compound & case & functional & remark & shortest Ru–H distance between the molecule and the surface (Ru in the molecule, H in the surface) [Å] & vertical position of the precursor's Ru atom relative to the topmost non-hydrogen atom of the unperturbed layer, positive above [Å] & Bader net charge of the adsorbate [e] \\
\hline
model SiOCH: methylated a-SiO₂, 2.8 Si-CH₃ nm⁻², 1.4 OH nm⁻² & bis(ethylcyclopentadienyl)ruthenium adsorbed on a full inhibitor layer of tris(dimethylamino)(methyl)silane (bound by SiMe(NMe2)3 + H* → SiC5H15N2* + C2H7N; 0.7 per nm²), 1.45 nm² surface unit cell & r²SCAN+rVV10 & one patch of a glass that a learned potential made; the slab may have a lower form & 3.21 & 0.3 & 0.01 \\